Simulation summary

DFT-r2SCAN predicts that Co substituting for Al at the (211) twin boundary in θ-CuAl2 (substituting on the most open Al site, one solute atom per 0.74 nm²) (remark: not checked against measurements) has an E_seg vs. substitutional solute in bulk CuAl2 (E_seg < 0: segregation favored) of -0.30 eV.